First-principles data

When ordered Cs0.75Na0.25Te (Immm) is calculated with r2SCAN+rVV10, the magnetization M is 0.00 μB per atom.
We ran r2SCAN+rVV10 on Y6GaSe2S3 (C2/m) and found that its volume per atom is 22.7 Å³ per atom.
When a neutral Fe vacancy in Fe3Co4Si (I4/mmm) is calculated with DFT-r2SCAN, the change in total supercell magnetisation on introducing a vacancy is -6.19 Bohr magnetons.
When the ordered CdSe0.5S0.5(112) surface (P-4m2) is calculated with DFT-r2SCAN, the E_vac − E_VBM is 6.08 eV.
We ran DFT-r2SCAN on the Pt2S3(0001) surface (R-3m) and found that its energy of oxygen adsorption with the regularized-restored SCAN (r²SCAN) functional is 1.61 eV, its r²SCAN adsorption energy of OH is 1.94 eV and its difference in adsorption energy (O minus OH) at the r2SCAN level is -0.34 eV.
Experiment gives SnS2 (P-3m1) a cohesive energy of 3.49 eV per atom (heats of formation). Experiment gives SnS2 (α) a density of 4.5 g/cm³. We ran r2SCAN+rVV10 on SnS2 (Fd-3m) and found that its crystal density is 4.36 g/cm^3, its E_compound − E_competing phases is -81 meV/atom and its E_coh is 3.69 eV atom⁻¹.
We ran DFT-r2SCAN on the Tb3NbO7(201) surface (Cmcm) (remark: a learned potential puts a cut that couldn't be used 0.23 J/m² lower; the crystal distorts in a learned potential; 4f levels left out) and found that its χ (semilocal DFT) is 3.60 eV and its depth of the valence band maximum below the vacuum level in semilocal DFT is 6.85 eV.
When the dilute limit of V doping in Hf5N2 (C2/c) is calculated with DFT (LDA), the heat of solution of vanadium on the hafnium sublattice is 0.85 eV, the solution energy of V on the Hf site at saturation is 0.86 eV and the misfit volume of substitutional vanadium on the hafnium sublattice is -6.1 Å^3.